Simulation summary

- Sr4Ca2Se3Cl6 in P31m: r2SCAN+rVV10 density 3.44 g/cm³, energy above competing phases 60 meV/atom, cohesive energy 4.52 eV/atom
- Ba2(BH4)P in R3m: r2SCAN net moment 0.00 μB per atom
- Cs2ZnCl4 in P21/m: r2SCAN+rVV10 density 3.48 g/cm³, energy above competing phases 11 meV/atom, cohesive energy 3.24 eV/atom [lab value: Cs2ZnCl4 (Pnma): density 3.329 g/cm³ (pycnometry)]
- SrSn3S4 in Cmc21: r2SCAN calculated band gap 1.30 eV
- CaIn2O2Cl4 in C2/m: vdW-DF-cx density 3.72 g/cm³, energy above competing phases 57 meV/atom
- Li2SnCl6(10-11) slab in P-31m: r2SCAN+rVV10 surface energy 0.21 J/m²
- NiAuSb2 in P-3m1: r2SCAN density 10.18 g/cm³, energy above competing phases 12 meV/atom, cohesive energy 3.43 eV/atom, states at Fermi level 0.40 per eV per atom
- SrCoN in Cmcm: r2SCAN+rVV10 energy of formation -0.61 eV per atom
- F/diamond(111) at a strain of −1.75%: VASP (PBE) grafting energy 1.38 eV per site
- AlHF2 in P-1: r2SCAN net moment 0.00 μB per atom
- KLa3P2Te2(01-18) slab in R-3m: r2SCAN+rVV10 surface energy 0.56 J/m²
- CaSbO2I in Cmcm: PBEsol volume 19.9 Å³ per atom